When Co (fcc, Fm-3m) is measured, the work function is 5 eV. PBEsol predicts that the fcc Co (1 1 0) surface (t_film = 6.1 Å) has an E_vac − E_F of 4.61 eV.

PBEsol+D3(BJ) gives a sheet of Al2SSe (remark: doubtful) an electron affinity χ of 4.31 eV.

revPBE gives Mg5ZnO6 (C2/m) a formation enthalpy of -2.38 eV atom⁻¹.

PBE predicts that Na3SSbSe3 (R3m, no. 160) has a ρ of 3.595 g/cm^3, an average nearest-neighbor distance of 2.618 Å, a lattice parameter a of 10.81 Å, a lattice parameter c of 6.298 Å, an average nearest-neighbor distance for sulfur atoms of 2.366 Å and an average nearest-neighbor distance for selenium atoms of 2.517 Å.

PET-OMat-S (machine-learned potential) gives Co4Pd3 (C2/m) a volume per atom of 13.0 Å^3/atom.

PBE gives the fluorite-type CoSi2 (1 1 1) surface (t_film = 18.6 Å) an average nearest-neighbor distance of 2.316 Å, a separation of the film's two opposite outermost atomic planes of 16.88 Å and a minimum nearest-neighbour distance of 2.294 Å.

PBE predicts that the As2CaCo2 (1 0 0) surface (I4/mmm, no. 139) (t_film = 4.0 Å) has an E_vac − E_F of 4.61 eV.

WC gives Sn on the Ti site in O2Ti (Pnma, no. 62) (1/8 substitution) (remark: doubtful: it includes the strain energy of another functional's geometry) a substitution energy E_sub of 4.80 eV.

PBE gives a neutral Hf-on-In antisite defect in CHf2In MAX phase (P63/mmc, no. 194) (supercell of 32 atoms) an avg. 1NN radial relaxation around the defect (+ outward, − inward) of 0.003 Å and a largest displacement magnitude among host-lattice atoms of 0.042 Å.

PBE predicts that the GeMgP2 (0 1 0) surface (Pna21, no. 33) (t_film = 8.2 Å) has an ionisation energy of 5.51 eV.

LDA gives a neutral Na vacancy in LiNaO6Ta2 (R3, no. 146) (40-atom cell, μ_i = μ_i(pure element)) (remark: doubtful: it includes the strain energy of another functional's geometry) an E_form of 5.60 eV.

r2SCAN gives BiLaSe4Y2 (P4/mmm, no. 123) a volume per atom of 26.7 Å^3/atom.